compound & method & remark & result \\
\hline
Zr$_{3}$GeO$_{8}$(101) contacted by PtCoO$_{2}$(11$\bar{2}$0) & r²SCAN+rVV10 with HSE06 band edges & this method failed a lab check: a barrier's change between two metals on one substrate & electron barrier 2.73 eV; hole barrier 2.98 eV \\
Sn$_{4}$As$_{3}$/6H-SiC(0001) & r²SCAN with HSE06 band edges & this method failed its lab check & electron barrier 0.95 eV; hole barrier 1.96 eV \\
CsN$_{3}$(112) contacted by Ag$_{2}$F(01$\bar{1}$1) & r²SCAN+rVV10 with HSE06 band edges & this method failed a lab check: a barrier's change between two metals on one substrate & electron barrier 3.22 eV; hole barrier 2.18 eV \\
Pm-3m ThTe(110) on Cmc21 Zn2PN3(100) & r²SCAN+rVV10 with HSE06 band edges & this method failed a lab check: a barrier's change between two metals on one substrate & electron barrier 1.60 eV; hole barrier 2.61 eV \\
I4/mcm Ta5Ge3(101) on P3221 SiO2(10-10) & r²SCAN+rVV10 with HSE06 band edges & this method failed a lab check: a barrier's change between two metals on one substrate & electron barrier 3.38 eV; hole barrier 4.48 eV \\
Sc/β-Ga$_{2}$O$_{3}$(010) & r²SCAN with HSE06 band edges & this method failed its lab check & electron barrier 0.03 eV; hole barrier 4.16 eV \\
ScRh3 on AlN(0001) & r²SCAN with HSE06 band edges & this method failed its lab check & electron barrier 3.09 eV; hole barrier 2.52 eV \\
hexagonal MoTe$_{2}$(0001) contacted by Co$_{2}$FeSi(111) & r²SCAN+rVV10 with HSE06 band edges & this method failed a lab check: a barrier's change between two metals on one substrate & electron barrier 0.40 eV; hole barrier 0.81 eV \\
ZrGe/Si(110) & r²SCAN with HSE06 band edges & - & electron barrier 0.45 eV; hole barrier 0.67 eV \\
Cr3Si on BP(001) & r²SCAN with HSE06 band edges & this method failed a lab check: a barrier's change between two contacts on one III–V crystal; this method failed a lab check: a barrier's change between two nitrides or other such compounds on Si or Ge & electron barrier 1.02 eV; hole barrier 0.93 eV \\
RhBi/4H-SiC(0001) & r²SCAN with HSE06 band edges & this method failed its lab check & electron barrier 1.26 eV; hole barrier 1.87 eV \\
LaSi on ZnO(0001) & r²SCAN with HSE06 band edges & this method failed its lab check & electron barrier -1.16 eV; hole barrier 3.65 eV \\
Mn5Ge3 on SiGe(110) & r²SCAN with HSE06 band edges & - & electron barrier 0.73 eV; hole barrier 0.31 eV \\
I4/mmm NbPd3(001) on P21/c ZnAs2(100) & r²SCAN+rVV10 with HSE06 band edges & this method failed a lab check: a barrier's change between two metals on one substrate & electron barrier 0.28 eV; hole barrier 0.60 eV \\
amorphous Ta$_{0.8}$Y$_{0.2}$O$_{2.3}$ on top of Si & r²SCAN with hybrid band edges & a learned potential made the glass; this method failed its lab check & electron barrier 0.759 eV; hole barrier 3.694 eV \\
Al$_{3}$Sc(111)–BaF$_{2}$(111) interface & r²SCAN+rVV10 with HSE06 band edges & - & electron barrier 2.55 eV \\
CuGaO$_{2}$(01$\bar{1}$2) contacted by Gd$_{2}$BiO$_{2}$(001) & r²SCAN+rVV10 with HSE06 band edges & this method failed a lab check: a barrier's change between two metals on one substrate; 4f levels left out & electron barrier 0.01 eV; hole barrier 2.43 eV \\
TiAl$_{3}$/3C-SiC(100) & r²SCAN with HSE06 band edges & this method failed its lab check & electron barrier 0.40 eV; hole barrier 1.82 eV \\
cubic CdSe(100) contacted by tetragonal YSi$_{2}$(001) & r²SCAN+rVV10 with HSE06 band edges & this method failed a lab check: a barrier's change between two metals on one substrate & electron barrier 0.15 eV; hole barrier 1.24 eV \\
SrZnF$_{4}$(101) contacted by MoP(0001) & r²SCAN+rVV10 with HSE06 band edges & this method failed a lab check: a barrier's change between two metals on one substrate & electron barrier 1.61 eV; hole barrier 6.05 eV \\
P42/mnm IrO2(110) on Fm-3m Cs2ZrCl6(100) & r²SCAN+rVV10 with HSE06 band edges & this method failed a lab check: a barrier's change between two metals on one substrate & electron barrier 1.49 eV; hole barrier 3.43 eV \\
ScAl$_{3}$C$_{3}$(0001) contacted by CoSi$_{2}$(111) & r²SCAN+rVV10 with HSE06 band edges & this method failed a lab check: a barrier's change between two metals on one substrate & electron barrier 0.98 eV; hole barrier -0.25 eV \\
Ni(111)–BaO-terminated BaTiO$_{3}$(001) interface & r²SCAN+rVV10 with HSE06 band edges & the interface didn't stay intact & electron barrier 1.59 eV \\
PbO(100) contacted by PdTe$_{2}$(0001) & r²SCAN+rVV10 with HSE06 band edges & this method failed a lab check: a barrier's change between two metals on one substrate & electron barrier 1.73 eV; hole barrier 1.17 eV \\
Y$_{3}$Si$_{5}$/Si(100), with interfacial Au & r²SCAN with HSE06 band edges & this method failed its lab check & electron barrier 0.29 eV; hole barrier 0.83 eV \\
InN(10$\bar{1}$0) contacted by NbB(111) & r²SCAN+rVV10 with HSE06 band edges & this method failed a lab check: a barrier's change between two metals on one substrate & electron barrier -0.52 eV; hole barrier 1.20 eV \\
PdSn/CdS(000$\bar{1}$) & r²SCAN with HSE06 band edges & this method failed its lab check & electron barrier 0.46 eV; hole barrier 1.71 eV \\
Nb$_{3}$In/α-Ga$_{2}$O$_{3}$(11$\bar{2}$0) & r²SCAN with HSE06 band edges & this method failed its lab check & electron barrier 0.51 eV; hole barrier 4.11 eV \\
YNi/3C-SiC(100) & r²SCAN with HSE06 band edges & this method failed its lab check & electron barrier 0.35 eV; hole barrier 1.87 eV \\
MoSi2 on Si(110), with segregated Ti & r²SCAN with HSE06 band edges & this method failed its lab check & electron barrier 0.53 eV; hole barrier 0.58 eV \\
Ag$_{2}$ZnSnS$_{4}$(001) contacted by Ta$_{4}$AlC$_{3}$(0001) & r²SCAN+rVV10 with HSE06 band edges & this method failed a lab check: a barrier's change between two metals on one substrate & electron barrier -0.01 eV; hole barrier 1.34 eV \\
InGaZnO$_{4}$(11$\bar{2}$0) contacted by tetragonal MoO$_{2}$(100) & r²SCAN+rVV10 with HSE06 band edges & this method failed a lab check: a barrier's change between two metals on one substrate & electron barrier 0.17 eV; hole barrier 2.82 eV \\